First-principles data

Task: estimate the vdW-DF2 result for ZnEt2 adsorbed on bare WC(0001), ending in W (coverage 1.14 per nm², intact) (remark: at best metastable, as a reacted form is lower in r2SCAN+rVV10).
Answer: shortest bond from adsorbate Zn to surface W 2.71 Å

Task: estimate the RPBE on r2SCAN geometries result for Hf dissolved in ditungsten carbide in P-31m, #162 (rich limits set by the pure elements or spontaneous vacancies, ignoring other compounds) (remark: the same calculation in r2SCAN missed its lab check).
Answer: equilibrium activation energy of diffusion by W vacancies, from its most stable site (W-rich) 4.32 eV and equilibrium activation energy of diffusion by W vacancies, from its most stable site (C-rich) 4.27 eV

Task: estimate the DD-r2SCAN result for a pair made of fluorine at an interstitial site and scandium on the silicon site in 4H-silicon carbide in P63mc, #186 (in its lowest form at each charge) (remark: not checked against measurements).
Answer: relaxation volume (charge -2, Fermi level at the valence band top) 18.0 Å³, relaxation volume (charge -2, Fermi level at the conduction band bottom) 17.1 Å³, slope of the formation energy with tensile biaxial strain in the (001) plane (charge -2, Fermi level at the valence band top) -495 meV/%, slope of the formation energy with tensile strain under uniaxial stress along [100] (charge -2, Fermi level at the valence band top, minimum over orientations) -244 meV/% and slope of the formation energy with tensile strain under uniaxial stress along [100] (charge -2, Fermi level at the valence band top, maximum over orientations) -174 meV/%

Q: What does PBE0-D3(BJ)//ωB97X-D3(BJ) give for the gas-phase dissociative electron attachment e⁻ + Se(NHMe)(NEtMe) → Se(NEtMe)⁻ + NHMe (remark: not checked against measurements)?
A: The thermochemical threshold energy at 0 K is 0.56 eV.

Q: What does DFT-HSE06 give for a Si dangling bond (backed by three Si) with added OH near the interface of SiO2 on Si0.75Ge0.25(001) strained to Si (0.8 Å into the Si0.75Ge0.25 from interface 2) (remark: one site in one model; the site was built around H, so may be tight; a lower structure may be missing; its depth differs with its charge; not checked against measurements)?
A: The passivation reaction energy (negative if exothermic) exchanging atoms with O2 molecules and H2 molecules (Fermi level at mid-gap of Si0.75Ge0.25) is -4.04 eV and the passivation reaction energy (negative if exothermic) from H2O, releasing 1/2 H2 (Fermi level at mid-gap of Si0.75Ge0.25) is -1.42 eV.

Q: What does DFT-PBEsol give for Mg-Nb co-doped m-HfO2 (P21/c), 6.25 cat% Mg and 12.5 cat% Nb (stress-free, one quasi-random Hf26Nb4Mg2O64 cell) (remark: not checked against measurements)?
A: The shortest edge of the pseudocubic cell is 5.071 Å, the middle edge of the pseudocubic cell is 5.154 Å and the longest edge of the pseudocubic cell is 5.251 Å.

Q: What does DFT-HSE06 give for Li on Mg's site next to a vacancy of O in MgO in Fm-3m (charge 0, spin 1/2, about C4v symmetry, nucleus: Mg with 5 O at 2.03 to 2.09 Å, with the most spin) (remark: the isotropic part lacks core polarization)?
A: The isotropic ²⁵Mg hyperfine coupling a is -16.2 MHz and the axial ²⁵Mg hyperfine coupling b (A∥ = a + 2b) is -1.76 MHz.

Q: What does DFT-PBEsol give for the band of the Hf-Cl stretch of Cl bonded to Hf (one mode per cell) at the reacting site after the step HfCl3* → HfCl2* + Cl* (earlier: HfCl4 dissociates at its bond to Cl) on clean (-111) surface of ZrO2 in the monoclinic phase (1.3 nm² cell) (remark: the product may have lower forms)?
A: The mean length of the stretching bonds is 2.323 Å.

Task: estimate the LC-ωPBE-D3(BJ)/SMD//B3LYP-D4 with no outer waters result for the aqueous conversion of [CeBr(H2O)8]³⁺ (tricapped trigonal prismatic, singlet) to [CeBr(H2O)7]³⁺ (square antiprismatic, singlet) (balanced by liquid water) (remark: not checked against measurements).
Answer: standard Gibbs energy change at 25 °C -3.8 kJ/mol

Task: estimate the DFT-r2SCAN result for interstitial H in amorphous In-Ti oxide (In:Ti = 5:1) (charge -1, with H bonded to In at 1.87 Å, In at 2.08 Å, and 2.43 Å from the nearest O) (remark: a learned potential made the glass; this method's wavenumbers just missed their lab check).
Answer: highest harmonic wavenumber of H 1474 cm-1 and Bader charge of H -0.48 e

Q: What does rev-vdW-DF2 give for a 4-layer stack of GaSe in AbbA CaaC BccB CbbC stacking (sites lettered from the bottom, anions in capitals) (remark: not checked against measurements; sensitive to the choice of valence shells)?
A: The spacing between the facing atomic planes of layers 1 and 2 (from the bottom) is 3.212 Å, the spacing between the facing atomic planes of layers 2 and 3 (from the bottom) is 3.209 Å and the spacing between the facing atomic planes of layers 3 and 4 (from the bottom) is 3.261 Å.

Task: estimate the r2SCAN+rVV10 result for a shorted FeCAP made of (001)-oriented Pca21 Hf0.5Zr0.5O2 and (100)-oriented, oxygen-terminated IrO2 electrodes (8 cation planes thick, ordered alloy, rutile IrO2 strained to fit the film, abrupt single-domain model, polarization counted from cubic fluorite, with 1/2 N added for each outermost cation at its top interface) (remark: not checked against measurements; an electrode reconstructed).
Answer: difference between the polarities in the two interfaces' mean electron barrier (polarized up minus down) 0.85 eV, energy difference between the polarities (polarized up minus down) -0.17 J/m² and voltage on the top electrode that makes both polarities equally stable (to first order) 0.21 V